* earliest transition state on the aqueous H2O2 oxidation path of the In-P bond of the InP cluster In(OH)2(H2O)-PH2, no further explicit waters, etchant at 1 mol/L, multistep oxidation; at this point: 2 H transfers: B3LYP-D4/C-PCM d(In–P) for the bond to the leaving group 2.532 Å, imaginary frequency (absolute value) 578 1/cm